Cu4Ge (I4/m, tetragonal) / DFT-PBEsol / average volume per atom 12.0 Å³ per atom
AlAu2Zr (Fm-3m, cubic) / SevenNet-l3i5 (machine-learned potential) / average volume per atom 18.5 Å³ per atom
ordered TlO3Br0.5Cl0.5 (R3m, rhombohedral) / MACE-MPA-0 (machine-learned potential) (remark: doubtful: it relaxed to a cell whose proportions differ from the given one's by over 8%) / average volume per atom 20.0 Å³ per atom
Cs2PdNiH6 (P-3m1) / DFT-PBEsol / average volume per atom 16.3 Å³ per atom
Pt3S4Se4Sn (Cm, monoclinic) / rVV10 / average volume per atom 22.3 Å³ per atom
Zn2HgS3 (P1) / r2SCAN+D3(BJ) / average volume per atom 19.2 Å³ per atom
Lu2MgO6Ti (P2_1/c, monoclinic) / DFT-PBEsol / average volume per atom 10.9 Å³ per atom
CHf2 (P-3m1, trigonal) / DFT-PBEsol / average volume per atom 16.1 Å³ per atom
BaCu2InS4 (I-42m, tetragonal) / DFT-r2SCAN / average volume per atom 22.3 Å³ per atom
BaGaLiP2 (C2/m, monoclinic) / DFT-r2SCAN / average volume per atom 22.2 Å³ per atom
Zr4In2AlGa (P4/mmm) / DFT-r2SCAN / average volume per atom 20.4 Å³ per atom
Ag2Cu5 (I4/mmm, tetragonal) / MEAM (force field) (remark: doubtful: it relaxed to a cell whose proportions differ from the given one's by over 8%) / average volume per atom 13.2 Å³ per atom
Ga2S2Te (Cc) / PET-OMAD-S+D3(BJ) (machine-learned potential) / average volume per atom 23.5 Å³ per atom
Ga2Te5 (C2/m, monoclinic) / rev-vdW-DF2 / average volume per atom 31.7 Å³ per atom
CsK2CdF5 (Immm) / SOGGA / average volume per atom 19.3 Å³ per atom
Ni4Pd (Immm) / DFT-r2SCAN / average volume per atom 11.5 Å³ per atom
NiZr3 (Cmcm, orthorhombic) / DFT-PBEsol / average volume per atom 19.2 Å³ per atom
NbWS3Se (Pm) / rVV10 / average volume per atom 19.9 Å³ per atom
Ag3Hf (P4/nmm, tetragonal) / DFT-r2SCAN / average volume per atom 18.5 Å³ per atom
CuOSY (P4/nmm, tetragonal) / DFT-r2SCAN / average volume per atom 15.1 Å³ per atom
Ba2IrO6 (Fm-3m, cubic) / DFT-PBEsol / average volume per atom 14.6 Å³ per atom
ordered Hf0.5Zr1.5Ni2Au (Amm2, orthorhombic) / PET-OMat-S (machine-learned potential) / average volume per atom 16.4 Å³ per atom
ordered Cs0.5Rb0.5SbS2 (C2, monoclinic) / DFT-HSE06 / average volume per atom 35.9 Å³ per atom
CrRbSe2 (P-3m1, trigonal) / SevenNet-0 (machine-learned potential) / average volume per atom 25.4 Å³ per atom